Computed values

Within r2SCAN meta-GGA, tetragonal intermetallic Rh3PtZn4 (#123) is found to have an absorption of a small sphere in water (400 to 700 nm) of 19 μm²/μm³ and an absorption of a small sphere in water (700 to 1350 nm) of 6.6 μm²/μm³. orthorhombic intermetallic Pd7Au3Zn2 (#69) was studied in r2SCAN meta-GGA, where its absorption of a small sphere in water (400 to 700 nm) equals 19 μm²/μm³ and its absorption of a small sphere in water (700 to 1350 nm) equals 5.0 μm²/μm³. Within r2SCAN+rVV10, HfTaSe4 (C2/m) is found to have an absorption of a small sphere in water (400 to 700 nm) of 19 μm²/μm³ and an absorption of a small sphere in water (700 to 1350 nm) of 7.1 μm²/μm³. orthorhombic intermetallic La2AgIn (#25) was studied in r2SCAN meta-GGA, where its absorption of a small sphere in water (400 to 700 nm) equals 20 μm²/μm³ and its absorption of a small sphere in water (700 to 1350 nm) equals 4.7 μm²/μm³. Within r2SCAN meta-GGA, HfZrBi (P4/nmm) is found to have an absorption of a small sphere in water (400 to 700 nm) of 15 μm²/μm³ and an absorption of a small sphere in water (700 to 1350 nm) of 6.2 μm²/μm³. Ca3Au2Si4 (C2/m) was studied in r2SCAN meta-GGA, where its absorption of a small sphere in water (400 to 700 nm) equals 14 μm²/μm³ and its absorption of a small sphere in water (700 to 1350 nm) equals 8.4 μm²/μm³. monoclinic intermetallic Ca8Ag2Au (#12) was studied in r2SCAN meta-GGA, where its absorption of a small sphere in water (400 to 700 nm) equals 70 μm²/μm³ and its absorption of a small sphere in water (700 to 1350 nm) equals 5.2 μm²/μm³. rhombohedral intermetallic CaAu2Zn2Ga2 (#166) was studied in r2SCAN meta-GGA, where its absorption of a small sphere in water (400 to 700 nm) equals 22 μm²/μm³ and its absorption of a small sphere in water (700 to 1350 nm) equals 4.1 μm²/μm³. Within r2SCAN meta-GGA, tetragonal cobalt iron germanide Co2FeGe (#123) is found to have an absorption of a small sphere in water (400 to 700 nm) of 13 μm²/μm³ and an absorption of a small sphere in water (700 to 1350 nm) of 6.3 μm²/μm³. monoclinic calcium iridium germanide Ca2Ir2Ge (#15) was studied in r2SCAN meta-GGA, where its absorption of a small sphere in water (400 to 700 nm) equals 13 μm²/μm³ and its absorption of a small sphere in water (700 to 1350 nm) equals 6.2 μm²/μm³. hexagonal vanadium manganese boride VMnB4 (#191) was studied in r2SCAN meta-GGA, where its absorption of a small sphere in water (400 to 700 nm) equals 15 μm²/μm³ and its absorption of a small sphere in water (700 to 1350 nm) equals 5.1 μm²/μm³. Y3PtZn3Ge2 (P-62m) was studied in r2SCAN meta-GGA, where its absorption of a small sphere in water (400 to 700 nm) equals 11 μm²/μm³ and its absorption of a small sphere in water (700 to 1350 nm) equals 5.4 μm²/μm³. orthorhombic calcium copper germanide Ca2CuGe3 (#69) was studied in r2SCAN meta-GGA, where its absorption of a small sphere in water (400 to 700 nm) equals 10 μm²/μm³ and its absorption of a small sphere in water (700 to 1350 nm) equals 5.6 μm²/μm³. tetragonal calcium rhodium gold silicide CaRhAuSi2 (#119) was studied in r2SCAN meta-GGA, where its absorption of a small sphere in water (400 to 700 nm) equals 26 μm²/μm³ and its absorption of a small sphere in water (700 to 1350 nm) equals 6.0 μm²/μm³. tetragonal intermetallic Ta2Nb (#139) was studied in r2SCAN meta-GGA, where its absorption of a small sphere in water (400 to 700 nm) equals 17 μm²/μm³ and its absorption of a small sphere in water (700 to 1350 nm) equals 3.9 μm²/μm³. Within r2SCAN meta-GGA, orthorhombic scandium cobalt germanide ScCoGe3 (#65) is found to have an absorption of a small sphere in water (400 to 700 nm) of 11 μm²/μm³ and an absorption of a small sphere in water (700 to 1350 nm) of 6.0 μm²/μm³. tetragonal hafnium rhodium carbide Hf3Rh2C2 (#139) was studied in r2SCAN meta-GGA, where its absorption of a small sphere in water (400 to 700 nm) equals 13 μm²/μm³ and its absorption of a small sphere in water (700 to 1350 nm) equals 6.7 μm²/μm³. Pd3Pt (I4/mmm) was studied in r2SCAN meta-GGA, where its absorption of a small sphere in water (400 to 700 nm) equals 13 μm²/μm³ and its absorption of a small sphere in water (700 to 1350 nm) equals 2.6 μm²/μm³. Within r2SCAN+rVV10, rhombohedral Tl3Se2O8 (#166) is found to have an absorption of a small sphere in water (400 to 700 nm) of 2.0 μm²/μm³ and an absorption of a small sphere in water (700 to 1350 nm) of 1.0 μm²/μm³. orthorhombic intermetallic Sr3In2Sn2 (#71) was studied in r2SCAN meta-GGA, where its absorption of a small sphere in water (400 to 700 nm) equals 12 μm²/μm³ and its absorption of a small sphere in water (700 to 1350 nm) equals 4.7 μm²/μm³. Within r2SCAN meta-GGA, ZnGa8Al5 (I-4) is found to have an absorption of a small sphere in water (400 to 700 nm) of 4.9 μm²/μm³ and an absorption of a small sphere in water (700 to 1350 nm) of 1.5 μm²/μm³. Within r2SCAN meta-GGA, orthorhombic intermetallic BaRhAl (#62) is found to have an absorption of a small sphere in water (400 to 700 nm) of 22 μm²/μm³ and an absorption of a small sphere in water (700 to 1350 nm) of 7.1 μm²/μm³. tetragonal intermetallic Ni2CuIn (#139) was studied in r2SCAN meta-GGA, where its absorption of a small sphere in water (400 to 700 nm) equals 22 μm²/μm³ and its absorption of a small sphere in water (700 to 1350 nm) equals 5.5 μm²/μm³. orthorhombic intermetallic LaScPd4 (#63) was studied in r2SCAN meta-GGA, where its absorption of a small sphere in water (400 to 700 nm) equals 12 μm²/μm³ and its absorption of a small sphere in water (700 to 1350 nm) equals 5.2 μm²/μm³.